First-principles data

| Crystal | Space group | Case | Theory | Remark | Result |
|---|---|---|---|---|---|
| Ge₂Si₉C | Cm | point defect P_Si (site 3 of 5), 1 in 36 | BEEF-vdW | - | calculated widest gap near the Fermi level 0.623 eV; calculated gap between filled and empty levels 0.000 eV |
| K₂VBr₆(111) surface | Fm3̄m | 5.9 Å film | r2SCAN+SOC | doubtful: the run may have ended in a false, metastable or unconverged electronic or spin state | density of states within about 0.2 eV of the Fermi level 0.529 states/eV per atom |
| Rh2ZnIn5 | P42/m | - | vdW-DF2 | - | density of states within about 0.4 eV of the Fermi level 0.344 states/eV per atom |
| alpha-Zn₃V₂O₈ | - | - | DFT-HSE06 | doubtful: it includes the strain energy of another functional's geometry | energy of formation -2.04 eV per atom |
| FeCo₃Pd₂(101̄0) surface | P3̄m1 | 4.5 Å film | DFT-r2SCAN | - | density of states within about 0.2 eV of the Fermi level 0.755 states/eV per atom; spin polarisation near the Fermi level -63.40 %; largest spin moment on one atom 3.095 μB |
| KSrBr₃ | R3̄ | point defect Se_Br, 16.7% Se | r2SCANh | - | calculated widest gap near the Fermi level 3.083 eV; calculated gap between filled and empty levels 1.798 eV; net spin moment of the cell 1 μB; largest spin moment on one atom 0.523 μB |
| SrSc₂In₃ | P4/mmm | neutral point defect Sc_Sr, 24-atom cell, from the pure elements | OFR2 | doubtful: it includes the strain energy of another functional's geometry | defect formation energy 0.67 eV |
| φ-AgIn2 | I4/mcm | Al substituting for In, 1 in 16 | DFT-PBEsol | - | substitution energy 0.27 eV |
| In₈P₇Sb | R3m | neutral point defect V_In (site 7 of 8), 48-atom cell | r2SCANh | - | calculated gap between filled and empty levels 0.000 eV |
| PbCd₅Se₆ | R3 | point defect As_Se (site 2 of 4), 1 in 24 | MS-B86bl | doubtful: it includes the strain energy of another functional's geometry | substitution energy 1.65 eV |
| Ba₅Sb₄(001) surface | Cmce | 13.5 Å film | DFT (LDA) | - | electron affinity 1.45 eV |
| La₂PtPdP₂ | P6̄m2 | neutral point defect V_La, 24-atom cell, from the pure elements | DFT-HSE06 | doubtful: it includes the strain energy of another functional's geometry | defect formation energy 5.16 eV |
| AuTlS2 | P4/mbm | - | HISS+SOC | - | calculated smallest direct gap 1.658 eV; hole mass (harmonic mean over directions) 0.477 m_e |
| FePtPd₆Ni₈ | Cmmm | - | DFT-PBEsol | - | energy of mixing from PtPd3Ni4 and FePd3Ni4 in the I4/mmm structure 1.574 meV/atom; Poisson's ratio (Hill average) 0.319; longitudinal speed of sound in a polycrystal 5.441 km/s; transverse speed of sound in a polycrystal 2.805 km/s; elastic Debye temperature 403.4 K |
| Ti4Nb4Rh | I4/mmm | Ta substituting for Nb, 1 in 12 | DFT-PBEsol | - | density of states within about 0.4 eV of the Fermi level 1.330 states/eV per atom |
| FeNi2 | P-62m | neutral Fe vacancy (site 1 of 2), 27-atom cell | DFT-PBEsol | - | density of states within about 0.4 eV of the Fermi level 1.006 states/eV per atom; spin polarisation near the Fermi level -43.31 %; net spin moment of the cell 32.46 μB; largest spin moment on one atom 2.773 μB |
| chalcopyrite AgAlS₂ | I4̄2d | point defect Bi_S, 1 in 16 | DFT-r2SCAN | - | lattice constant a 5.774 Å; lattice constant c 10.47 Å; mean distance from the doped site to its 4 nearest neighbours 2.746 Å; change in volume per atom 2.763 % |
| GaAl₅As₅Sb | Pm | point defect Se_As (site 5 of 5), 1 in 20 | DFT-r2SCAN | - | lattice constant a 7.059 Å; lattice constant b 4.063 Å; lattice constant c 9.984 Å; mean distance from the doped site to its 4 nearest neighbours 2.581 Å; change in volume per atom 0.072 % |
| Pt4Pd4Zn | I4/mmm | (110) surface, 11.6 Å film | vdW-DF2 | - | density of states within about 0.2 eV of the Fermi level 1.200 states/eV per atom |
| SnNbVS₆ | P3m1 | point defect P_S (site 5 of 6), 16.7% P | r2SCAN+D3(BJ) | - | lattice constant a 3.466 Å; lattice constant c 17.12 Å; mean distance from the doped site to its 3 nearest neighbours 2.474 Å; change in volume per atom -0.828 % |
| Sc₂CoGa(110) surface | Fm3̄m | 6.8 Å film | PBEsol+SOC | not the ground state | net moment 0.09 μB per atom |
| LiCd₂GaSe₄ | I4̄ | point defect Zn_Li, 1 in 4 | r2SCAN+rVV10 | doubtful: it includes the strain energy of another functional's geometry | substitution energy 2.24 eV |
| LaTa6Sn6 | P6/mmm | neutral Sn vacancy (site 3 of 3), 26-atom cell | r2SCAN+SOC | - | density of states within about 0.4 eV of the Fermi level 0.422 states/eV per atom |
| ScIn4N5 | - | (100) film, about 7 Å thick ({310} on the underlying cubic axes), with Y for the outermost In | HSE12s | - | electron affinity 2.61 eV |